First-principles data

compound & symmetry & system & method & remark & result \\
\hline
bare Cu(111) surface & - & reaction Hf(OtBu)4 → Hf(OtBu)3* + OtBu* (Hf(OtBu)4 = tetrakis(tert-butoxo)hafnium) at a full inhibitor layer of butanethiol (bound by BuSH → C4H9S* + ½ H2; 6.1 per nm²), less one molecule per cell,, supercell area 1.48 nm², p$_{gas}$ = 10 Pa & transition-state theory on optB88-vdW//r2SCAN+rVV10 & not checked against measurements; a surface atom is drawn up, over an unknown barrier; from a constrained structure, not a true saddle; with estimated vibrations & log10 of the rate constant of the reaction from the adsorbed state in s⁻¹ (250 °C) -28.4 \\
NiSi(010) slab with one Mo atom substituted at the Ni site 0.1 Å below its Ni/Si-terminated surface & - & axis convention b < a < c & rev-vdW-DF2 & - & height of Mo above the clean surface's top atoms 0.28 Å; displacement of Mo from the lattice site 0.51 Å; distance from Mo to the nearest Si 2.38 Å; distance from Mo to the nearest Ni 2.73 Å; Bader charge of Mo 0.18 e; largest displacement of a host atom 0.26 Å \\
In-doped ZnO (P63mc, 1.39% of Zn sites substituted, 5.9×10²⁰ cm⁻³) & - & neutral dopants on a regular lattice, r2SCAN cell of the dopant-free crystal, SOC off & DFT-r2SCAN & not checked against measurements & shift on doping of the lowest level into which the valence band edge splits -0.249 eV; spectral weight of the lowest level into which the valence band edge splits 9 %; shift on doping of the second-lowest level into which the valence band edge splits 0.010 eV; spectral weight of the second-lowest level into which the valence band edge splits 88 % \\
interstitial Co in a-SiN:H with 20 at.% H & - & mean over the most stable site of each cell & DFT-r2SCAN & not checked against measurements; the glass is a bond-switching model; the guest binds to a flaw of the glass in some cells & transition level above valence band (+2/+1) 0.85 eV \\
CHCCCH(a) → CHCCC(a) + H(a) on the Ru(10$\bar{1}$5) facet & - & - & rev-vdW-DF2 & this method missed its lab check & activation barrier from the adsorbed reactant 0.77 eV; energy of the transition state relative to the gas-phase reactant -4.19 eV \\
amorphous In-Zn oxide (In:Zn = 1:1) & - & In atom (bonded to 6 O; 3.43 Å from the defect) at an O vacancy (charge 0; the missing O was bonded to 2 In and 2 Zn; nearest metals Zn at 1.6 Å, In at 2.0 Å, Zn at 2.1 Å, In at 2.3 Å and Zn at 3.4 Å) & LAK on r2SCAN geometries & such values missed their lab check, which had only other elements; a learned potential made the glass; it may ionize in a larger cell & quadrupole coupling C_Q of ¹¹⁵In 190 MHz \\
a-HfO$_2$ (6.7 OH/nm²) & - & reaction SiMe3Cl → SiMe3* + Cl* (SiMe3Cl = chlorotrimethylsilane), supercell area of 1.19 nm² & HSE06-D3(BJ)//r2SCAN+rVV10 & r2SCAN+rVV10 missed its lab check on barriers; a lower path may exist; one patch of a glass that a learned potential made & activation barrier (from the adsorbed state) 1.01 eV; transition-state energy (relative to the separated reactants) -0.02 eV \\
gas-phase reaction TeEt2 + HF → TeEtF + C2H6 & - & - & CCSD(T)//PBE0-D3(BJ) & not checked against measurements & reaction enthalpy at 298 K 17.9 kJ/mol \\
a-Al$_2$O$_3$ (7.2 OH/nm²) & - & N atom (bonded to 2 C and Al, and to Al of the surface) of intact adsorbed Al(NMe2)3, θ = 0.90 nm⁻² & PBEsol ΔSCF on r2SCAN+rVV10 geometries & not checked against measurements; one small patch, and a learned potential made the glass; the surface is metastable, as it has a lower form; at best metastable, as a reacted form is lower; a bond of the surface opens & core-level N 1s binding-energy shift (relative to N bonded to 2 C and Al in gaseous Al(NMe2)3) 0.35 eV \\
brookite TiO2 with 1 Mg for Ti and 1 O vacancy in 8 formula units & - & lowest arrangement found, stress-free, space group P1 & r2SCAN+rVV10 & not checked against measurements; the brookite cell's phonons weren't tested & mean bond length of Mg 2.062 Å; effective coordination number of Mg 5.9; mean bond length of Ti 1.904 Å; effective coordination number of Ti 5 \\
CH$_2$CN adspecies on the Si-terminated (011) surface of IrSi (cell axes b < a < c) & - & - & rev-vdW-DF2 & this method missed its lab check & formation energy (against CH4(g), NH3(g) and H2(g)) 2.57 eV \\
hydroxyl-covered monoclinic ZrO$_2$($\bar{1}$11) with 4.5 bridged OH groups per nm² & - & band of the symmetric C-H stretch of CH3 bonded to Si (3 modes per cell) at the reacting site after the step O-H* + SiMe3(NMe2) → O-SiMe3* + HNMe2, simulation cell of 1.3 nm² & rev-vdW-DF2 & the product may have lower forms & mean length of the stretching bonds 1.104 Å \\
elementary step Al(C$_2$H$_5$)F* → AlF* + C$_2$H$_5$* on NiAl(110) with mixed Al/Ni termination & - & - & rev-vdW-DF2 & the saddle has no imaginary mode on a rigid slab & Al-C distance in the transition state (breaking bond) 3.05 Å; net Bader charge on the adsorbate in the transition state 0.06 e; zero-point correction to the forward barrier -0.04 eV \\
second intermediate in the aqueous cleavage of the Si-N bond of Si(NH2)2F-NHSiH3 (a cluster model of silicon nitride) by water (helped by NH4⁺) & - & 3 further explicit waters, etchant at 1 mol/L, associative path; at this point: adduct & B3LYP-D4/C-PCM & - & Si-N distance (bond to the leaving group) 1.717 Å; Si-O distance (new bond) 1.879 Å; angle between the new bond and the bond to the leaving group 89 degrees \\
zinc-blende SiGe & F-43m & vacancy of Ge next to interstitial F, an ordered alloy, charge -1, spin 1, about Cs symmetry, nucleus: Si with 4 Ge at 2.40 to 2.41 Å, 2.41 Å from the atom with the most spin, mean of 2 alike & PBEsol on HSE06 geometries & the isotropic part lacks core polarization & isotropic ²⁹Si hyperfine coupling a -7.89 MHz; axial ²⁹Si hyperfine coupling b (A∥ = a + 2b) -2.46 MHz \\
isolated neutral Be–Sr diatomic system & - & lowest electronic state found, unrestricted calculation & scalar-relativistic r2SCAN & - & expectation value of S² (1.4 Å apart) 2.21; expectation value of S² (1.5 Å apart) 2.28; expectation value of S² (1.6 Å apart) 2.30; expectation value of S² (1.8 Å apart) 2.23; expectation value of S² (2 Å apart) 2.16; expectation value of S² (2.2 Å apart) 2.12 \\
amorphous InGaZnO4 (cooled at 270 K/ps) & - & In atom (bonded to 4 O; to 6 O without the defect; 3.71 Å from the defect) at interstitial H (charge +1; as a hydroxyl; nearest metals Zn at 2.6 Å, Zn at 2.6 Å, Zn at 2.7 Å, In at 2.9 Å and Ga at 3.1 Å) & HSE06 on r2SCAN geometries & such values missed their lab check, which had only other elements; a learned potential made the glass & quadrupole coupling C_Q of ¹¹⁵In 260 MHz \\
Mg-doped wurtzite ZnO with Mg on 33.3% of cation sites & - & (0001) growth plane, 0% biaxial strain, disorder represented by a single quasi-random Zn$_{32}$Mg$_{16}$O$_{48}$ supercell & DFT (LDA) & not checked against measurements & electromechanical coupling kt² 11.9 % \\
gas-phase dissociation Mo(cod)(CO)3 → Mo(cod)(CO)2 + CO & - & cod: 1,5-cyclooctadiene & PBE0-D3(BJ)//ωB97X-D3(BJ) & not checked against measurements & bond dissociation energy at 0 K 2.06 eV \\
Ge–Ge bond-breaking reaction between water and GeH$_2$(GeH$_3$)-GeH$_3$ (a cluster representing germanium) under aqueous conditions with NH$_3$ as the assisting species & - & microsolvated by 3 additional H2O, c(etchant) = 1 mol/L, direct path without an adduct & ωB97M-V/C-PCM//B3LYP-D4 & this method missed its lab check; the change with temperature is unreliable; ωB97M-V's barriers for Ge and SiGe are far above those from measured etch rates & log10 of the Eyring rate per bond in s⁻¹ (80 °C, 1 mol/L of etchant) -10.6 \\
an isolated pair of neutral O and Sb atoms & - & lowest electronic state found, positive if the Sb end is positive & scalar-relativistic r2SCAN & - & dipole moment (0.2 Å apart) -1.99 D; dipole moment (0.25 Å apart) -2.48 D; dipole moment (0.3 Å apart) -2.88 D; dipole moment (0.35 Å apart) -3.56 D; dipole moment (0.4 Å apart) 1.79 D; dipole moment (0.45 Å apart) 1.91 D \\
substitutional hydrogen on an oxygen site, H_O, in amorphous indium gallium zinc oxide (In:Ga:Zn = 1:4:1) & - & +1 charge state, H–Ga bond length 1.60 Å, shortest H···O distance 2.78 Å & DFT-r2SCAN & a learned potential made the glass; this method's wavenumbers just missed their lab check & highest harmonic wavenumber of H 1716 cm-1; Bader charge of H -0.45 e \\
Si$_2$H$_6$ adsorbed on Ir(111)-(2×2)-O with 0.25 ML O in fcc hollows & - & coverage 0.98 per nm², reacted: split into SiOH (with O from the surface, on Ir), 4 × H (on Ir) and SiH (on Ir and O), 4 Si-H and 1 Si-Si bonds opened & r2SCAN+rVV10 & - & nonlocal dispersion term of the adsorption energy -0.55 eV \\
Ru$_2$Si & #62 & Ru-site vacancy, 4c Ru position, closest atom Si at 2.45 Å & r2SCAN + defect scattering theory & not checked against measurements & residual resistivity in the dilute limit (averaged over directions) 33.9 μΩ cm per at.%; residual resistivity in the dilute limit (along a) 44.3 μΩ cm per at.%; residual resistivity in the dilute limit (along b) 21.0 μΩ cm per at.%; residual resistivity in the dilute limit (along c) 36.5 μΩ cm per at.% \\
TiN & #225 & (113)-oriented surface, off-axis (111) (N termination), non-reconstructed, step termination of second-lowest PBEsol energy at midpoint μ, min. coordination 3 at Ti, nitrogen deficiency of 1.3 atoms/period after accounting for bulk and terraces & r2SCAN+rVV10 on rescaled PBEsol geometries & not checked against measurements; run without spin, though a magnetic state lies lower & surface energy (chemical potentials midway between the pure elements' limits) 3.31 J/m2 \\
unsupported (101) nanosheet comprising 5 cationic layers of t-Hf$_{0.5}$Zr$_{0.5}$O$_2$ (P42/nmc) & - & hkl relative to a 3.6 Å × 3.6 Å × 5.2 Å cell, alternating Hf and Zr cation planes, each surface covered with 1 NH$_3$ per 45 Å² cell & r2SCAN+rVV10 & not checked against measurements; it may have no barrier to the lower form; sensitive to the arrangement of H; only metastable & mean bond length of NH3 bound to 1 cation (at the face with the higher vacuum level) 2.31 Å; mean Bader charge of NH3 bound to 1 cation (at the face with the higher vacuum level) 0.08 e; mean bond length of O bound to 2 cations (at the face with the higher vacuum level) 2.05 Å; mean Bader charge of O bound to 2 cations (at the face with the higher vacuum level) -1.31 e; mean bond length of O bound to 3 cations (at the face with the higher vacuum level) 2.16 Å; mean Bader charge of O bound to 3 cations (at the face with the higher vacuum level) -1.34 e \\
clean monoclinic WO$_3$(001) & - & ordered monolayer of the carboxylic acid C12H24O3 (R-COOH → RCOO* + H*, R = 11-hydroxyundecyl, H* on a surface anion), 3.69 molecules/nm², 2 per cell & BEEF-vdW on rev-vdW-DF2 geometries & not checked against measurements; protons moved, so the layer isn't quite the equation's product & reaction energy per molecule (from the uncoated surface and the gas, negative if favourable) -1.68 eV \\
substrate-free brookite-type TiO$_2$ film ((001) orientation, 6 cation layers) & - & reference cell for hkl: 9.2 × 5.4 × 5.1 Å, adsorbate loading per face: 3 H$_2$O per 50 Å² & r2SCAN+rVV10 & this method missed its lab check & surface energy (mean of both faces, relative to the crystal and free H2O at 0 K) 0.09 J/m2; energy change from the bare film (per H2O taken up, negative if favorable) -1.366 eV \\
isolated neutral Ti–Lu diatomic system & - & sign convention: + for a positive Lu end, state: lowest found & scalar-relativistic r2SCAN & - & dipole moment (0.7 Å apart) 0.21 D; dipole moment (0.8 Å apart) -1.15 D; dipole moment (0.9 Å apart) -0.58 D; dipole moment (1 Å apart) -0.15 D; dipole moment (1.1 Å apart) -0.32 D; dipole moment (1.2 Å apart) -0.25 D \\
InCl3 adsorbed on bare Si(100), with buckled dimers (p(2×2)) & - & coverage 0.85 per nm², intact & RPBE-D3//r2SCAN+rVV10 & the same calculation in r2SCAN+rVV10 missed its lab check; partly dissociated, with a bond stretched by over 18%; counts from the monomer, though the vapour can be largely dimers; at best metastable, as a reacted form is lower in r2SCAN+rVV10 & adsorption energy (negative if bound) -2.95 eV \\
B2 PdBe & Pm-3m & r2SCAN structure & LAK & the lattice has imaginary phonons at 295 K in one or more functionals & mean Fermi velocity 8.72 ×10⁵ m/s \\
monoclinic Ga$_2$O$_3$ & - & Se incorporated on the O sublattice, threefold-coordinated O site with two octahedral Ga neighbors, neutral charge state, defect concentration 1×10²⁰ cm⁻³, directionally averaged & r2SCAN + T-matrix and Boltzmann transport & this method missed its lab check & lattice thermal conductivity at 200 K 25.6 W/(m K); lattice thermal conductivity at 400 K 12.1 W/(m K); lattice thermal conductivity at 600 K 8.05 W/(m K) \\